compound & space group & case & theory & remark & result \\
\hline
trigonal ordered HgSe0.5Te0.5 & P3m1 & lattice parameters set to Cd2SeTe values & PBEsol & - & calculated band gap 0.0 eV \\
hexagonal WH & P63/mmc & -4.5% biaxial strain in (0001), no Poisson relaxation & HISS+SOC & - & calculated band gap 0.0 eV \\
tetragonal Hg2SnSiAs4 & I-4 & +2% isotropic strain within the (001) plane & SG4 & - & lowest optical phonon at the zone centre (negative if imaginary) 19.66 cm⁻¹ \\
Ti5Te & C2/m & - & r2SCAN & - & density of states within about 0.2 eV of the Fermi level 0.958 states/eV per atom \\
AgAu2TeSe3I & Cm & +3% uniaxial strain along [001] & r²SCAN+SOC & - & calculated band gap 0.8 eV \\
tetragonal InGaAl2Sb4 & P-4m2 & external pressure of 2 GPa & LAK & - & calculated smallest direct gap 1.001 eV \\
rhombohedral Y2Sc2AlN5 & R3m & - & optB86b-vdW & doubtful: it includes the strain energy of another functional's geometry & energy of formation -1.8 eV/atom \\
trigonal InGa3Al2As6 & P3m1 & - & PBEsol & without LO-TO splitting & top optical phonon 367 cm-1 \\
trigonal Ga3Al3Sb4As2 & P3m1 & - & PBEsol & - & elastic Debye temperature 290.3 K \\
hexagonal NiCu2Sn2 & P-6m2 & [1-100], [0001] shear strain component = +3.6% & r2SCAN & - & lowest optical phonon at the zone centre (negative if imaginary) 84.85 cm⁻¹ \\
tetragonal MgB2GeN4 & I-42m & external pressure of 4 GPa & TM & - & calculated smallest direct gap 3.238 eV \\
Ca3LaFe4C4 & I4mm & - & BEEF-vdW & - & volume 17 Å³/atom \\
trigonal In2AlAsSb2 & P3m1 & +1% isotropic strain within the (0001) plane & r2SCAN & - & lattice constant a 4.482 Å; lattice constant c 21.66 Å; density 5.069 g/cm³; mean distance to the nearest neighbour 2.677 Å; shortest distance from In to its first shell of neighbours 2.652 Å; longest distance from In to its first shell of neighbours 2.839 Å \\
hexagonal Sc3Ga4Si2 & P-62m & - & PBEsol & - & volume 17 Å³/atom \\
monoclinic Ca2Mn2Ge2C & C2/m & - & PBEsol & - & energy of formation -0.4 eV/atom \\
trigonal Hg2Zn4S3Se3 & P3m1 & - & SevenNet-0 (machine-learned potential) & without LO-TO splitting & top optical phonon 291 cm-1 \\